{"formula": "gas-phase ion-pair formation e⁻ + AlCl(SMe) → Al(SMe)⁺ + Cl⁻ + e⁻", "xc": "ωB97M-V//ωB97X-D3(BJ)", "remark": "not checked against measurements", "thermochemical threshold energy at 0 K [eV]": 7.86}